AuZn2Ga (space group P4/mmm), (110) surface, 9.8 Å film / PBEsol / surface energy σ: 0.5 J m⁻²
calcium mercury oxide (CaHgO$_2$) (space group R-3m, no. 166), (11-20) slab, d$_{slab}$ = 7.1 Å / PBEsol / surface energy σ: 0.6 J m⁻²
MgYCuP2 (space group P3m1), (11-20) surface, 4.0 Å film / r2SCAN+D3(BJ) / surface energy σ: 1.2 J m⁻²
barium palladium germanide (BaPd$_2$Ge) (space group P6$_3$/mmc, no. 194), (11-20) slab, d$_{slab}$ = 8.8 Å / PBEsol / surface energy σ: 1.0 J m⁻²
AgCu (space group P4/nmm), (100) surface, 8.5 Å film / vdW-DF-C09 (remark: doubtful: it includes the strain energy of another functional's geometry) / surface energy σ: 1.8 J m⁻²
MnFe$_3$Co intermetallic (space group Imm2, no. 44), (100) slab, d$_{slab}$ = 6.0 Å / PBEsol (remark: doubtful) / surface energy σ: 3.3 J m⁻²
RhPt$_2$Sn$_4$ intermetallic (space group R-3m, no. 166), (10-11) slab, d$_{slab}$ = 3.6 Å / PBEsol / surface energy σ: 0.9 J m⁻²
Hf2Zn2Ga (space group Cmmm), (100) surface, 10.5 Å film / SCAN+rVV10 (remark: doubtful: it includes the strain energy of another functional's geometry) / surface energy σ: 2.2 J m⁻²
ordered Cd$_{0.6}$Hg$_{0.4}$Se$_{0.4}$Te$_{0.6}$ (010) (space group Cm, no. 8), d$_{slab}$ = 9.0 Å / SCAN+rVV10 (remark: doubtful: it includes the strain energy of another functional's geometry) / surface energy σ: 0.3 J m⁻²
Sr2PdZn (space group R3m), (11-20) surface, 4.4 Å film / r2SCAN+SOC (remark: doubtful: it includes the strain energy of another functional's geometry) / surface energy σ: 0.6 J m⁻²
titanium niobium carbide (TiNbC) (space group R3m, no. 160), (11-20) slab, d$_{slab}$ = 7.7 Å / r²SCAN / surface energy σ: 3.1 J m⁻²
TiRu2Si (space group Fm-3m), (110) surface, 14.7 Å film / r²SCAN / surface energy σ: 2.7 J m⁻²